{"compound": "unimolecular decomposition of TeOCl(g) to TeCl(g) and O(g)", "method": "r²SCAN-D4//ωB97X-D3(BJ)", "remark": "not checked against measurements", "energy required to break the bond at T = 0 K [eV]": 3.86}